Simulation summary

Task: estimate the r2SCAN meta-GGA result for MgSn2Sb2 [Cmc2_1, orthorhombic] (remark: doubtful: it includes the strain energy of another functional's geometry).
Answer: formation energy 0.00 eV per atom

Q: What does DFT-LDA give for C4H4O2 [P21]?
A: The formation energy is -0.37 eV per atom.